Formula & Symmetry & Functional & Crystallographic density D$_x$ [g cm⁻³] & E$_{compound}$ − E$_{competing}$ phases [meV per atom] & Crystal binding energy relative to isolated atoms [eV/atom] \\
\hline
Li$_3$SrCuN$_2$ & No. 74 & r²SCAN & 3.46 & 17 & 3.35 \\